DFT results

With PBEsol, we obtain for HfSiC2 [R3m] a lattice constant a of 3.279 Å, a lattice constant c of 16.69 Å, a density of 7.392 g/cm³ and a mean distance to the nearest neighbour of 1.963 Å.

With PBE, we obtain for InAl2PAs2 [Imm2] a hole mass (harmonic mean over directions) of 0.193 m_e.